At the DFT (r2SCAN) level, ScTiO in #129 shows an enthalpy of formation of -2.12 eV per atom.
According to hybrid DFT (HSE06), the (110) surface of Hf4ZrC5 in I4/m (10.3 Å film) has an electron work function of 3.79 eV.
At the HSE06+D3 level, Bi2Te3 in R3m shows a theoretical direct band gap of 0.710 eV and a hole effective mass (harmonic mean over directions) of 0.224 m_e. Measurements on Bi2Te3 (R-3m) find a smallest direct gap of 0.18 eV and a hole mass of 0.2 m_e (300 K).
According to DFT (r2SCAN), a neutral Ni-on-Sb antisite in Ba₃NiSb₂O₉ in #164 (supercell size: 30 atoms) has a mean radial shift ⟨Δr⟩ of the defect's first neighbours (negative if inward) of 0.008 angstrom and a largest displacement of a host atom of 0.131 angstrom.